| compound | space group | case | method | remark | result | observed |
|---|---|---|---|---|---|---|
| rhombohedral In₄PAs₃ | R3m | +1.2% uniaxial strain along [11-20] | GGA-PBEsol | - | atomic volume 27.7 Å³/atom | - |
| rhombohedral InB₃Sb₄ | R3m | - | GGA-PBE | - | atomic volume 22.8 Å³/atom | - |
| monoclinic HfPtNi₂Si₄ | Pm | - | SCAN | doubtful: it includes the strain energy of another functional's geometry | E_form -0.54 eV atom⁻¹ | - |
| BiS | Fm-3m | - | GGA-PBE | - | density of states N(E) averaged over approximately E_F ± 0.2 eV 0.751 states/eV per atom; average Fermi velocity 8.084 10⁵ m/s | - |
| Re2OsB2 | P4/mbm | - | SevenNet-0 (machine-learned potential) | without LO-TO splitting | highest-frequency Γ mode without LO–TO splitting 579 1/cm | - |
| trigonal Mg₂Zn₂S₃Se | P3m1 | +2.4% biaxial strain in the (10-10) plane | GGA-PBEsol | - | calculated smallest direct gap 1.633 eV | - |
| rhombohedral thallium bismuth telluride | R3̄m | - | HSE06@PBE | - | calculated band-gap energy 0.69 eV | - |
| cubic BaCaFeNbO₆ | F4̄3m | on the lattice of SrCaFeNbO6 | HSE | - | magnetization M 0.50 μ_B/atom | - |
| monoclinic Co₃Pd₄Ni₃ | Cm | - | EAM (force field) | - | minimum optical phonon frequency ω_min at the Γ point (imaginary modes negative) 78.61 1/cm | - |
| cubic PbZrO3 | Pm-3m | - | GGA-PBE | - | incompressibility 156 GPa | PbZrO3 (orthorhombic (I), Pbam): bulk modulus 154 GPa (K0' fixed at 4, Birch-Murnaghan fit, X-ray diffraction) |
| cubic CsRbSbTlCl₆ | F4̄3m | - | PBE0 | - | calculated smallest direct gap 2.478 eV | - |
| orthorhombic La₂YAl₃O₉ | Cmmm | - | SevenNet-0 (machine-learned potential) | - | E_form -3.30 eV atom⁻¹ | - |
| Cr5Te8 | C2/m | -1% biaxial strain in the (001) plane | LDA | - | maximum first-shell bond length around chromium 2.721 Å; strain perpendicular to the (001) plane 0.746 % | - |
| tetragonal WMoO₆ | P4cc | -0.75% uniaxial strain along [001] | AM05 | - | calculated band-gap energy 0.60 eV | - |
| cubic Bi₃AlN₄ | P4̄3m | - | revPBE | without LO-TO splitting | highest-frequency Γ mode without LO–TO splitting 506 1/cm | - |
| TaVW2 | Pmmm | on the lattice of TaTiW2 | SCAN | - | density of states N(E) averaged over approximately E_F ± 0.2 eV 0.866 states/eV per atom; average Fermi velocity 5.244 10⁵ m/s | - |
| monoclinic Co₃Ni₂Si₁₀ | C2/m | -1.5% biaxial strain in the (001) plane | GGA-PBEsol | - | lattice constant a 11.72 Å; lattice parameter b 5.243 Å; cell parameter along the c axis 8.484 Å; density 5.131 g/cm^3; mean nearest-neighbor separation 2.283 Å; shortest Co nearest-neighbour distance 2.274 Å | - |
| WMoTe₄ | - | sheet | r²SCAN | - | density of states N(E) averaged over approximately E_F ± 0.2 eV 0.123 states/eV per atom | - |
| tetragonal PbCaRu₂O₆ | I4̄2m | - | r²SCAN | - | density 7.575 g/cm^3; mean nearest-neighbor separation 2.090 Å; lattice constant a 5.470 Å; cell parameter along the c axis 7.993 Å; avg. NN distance at the Pb site (8 neighbors) 2.645 Å | - |
| cubic TiMoSi | F4̄3m | - | MACE-MPA-0 (machine-learned potential) | - | atomic volume 17.2 Å³/atom | - |
| rhombohedral carbon | R3̄m | +1% uniaxial strain along [11-20] | GFN1-xTB (tight binding) | - | strain-induced change in total energy 2.814 meV atom⁻¹; uniaxial stress σ (positive in tension) 10.42 GPa | - |
| orthorhombic SnGeSeTe | Pmm2 | - | LDA | - | minimum optical phonon frequency ω_min at the Γ point (imaginary modes negative) 29.46 1/cm | - |
| cubic Ru₃Pt | Pm3̄m | on the lattice of Fe3Pt | PET-OMat-S (machine-learned potential) | - | longitudinal sound velocity v_l (polycrystalline) 6.954 km s⁻¹; polycrystalline shear wave velocity 3.920 km s⁻¹; elastic-constant Debye temperature T_D 551.3 K | - |
| monoclinic Sn₇Si | Cm | +1.5% biaxial strain in the (001) plane, other dimensions held | PET-MAD-S 1.6 (machine-learned potential) | - | strain-induced change in total energy 4.644 meV atom⁻¹; mean biaxial stress (tension positive) 1.424 GPa | - |
| orthorhombic YGa₂InN₄ | Pmm2 | - | GGA-PBE | - | atomic volume 11.9 Å³/atom | - |
| rhombohedral Sb | R-3m | +1.2% biaxial strain in the (0001) plane | PBE+D3 | - | strain-induced change in total energy 2.792 meV atom⁻¹; mean biaxial stress (tension positive) 1.163 GPa | - |
| tetragonal CdHgTe₂ | P4/mmm | +0.75% uniaxial strain along [001] | LDA | - | mean transverse strain ε_trans -0.178 % | - |
| orthorhombic Mg₃Cd₂O₅ | Immm | +1% biaxial strain in the (001) plane | GGA-PBEsol | - | atomic volume 11.0 Å³/atom | - |
| AlF3 | Pm-3m | +1.5% biaxial strain in the (111) plane | GGA-PBEsol | - | static dielectric constant κ 4.8 | unstrained AlF3 (R-3c): static permittivity 6 |
| rhombohedral Sb₂SSeTe | R3m | - | revPBE+D3(BJ) | - | electron effective mass m* 0.30 m₀ | - |
| cubic rubidium hexaiodoplatinate | - | +1.5% biaxial strain in the (001) plane | GGA-PBEsol | without LO-TO splitting | highest-frequency Γ mode without LO–TO splitting 184 1/cm | - |
| trigonal sulfur | P3₁21 | +0.8% biaxial strain in the (11-20) plane | PET-OMat-S+D3(BJ) (machine-learned potential) | - | minimum optical phonon frequency ω_min at the Γ point (imaginary modes negative) 131.2 1/cm | - |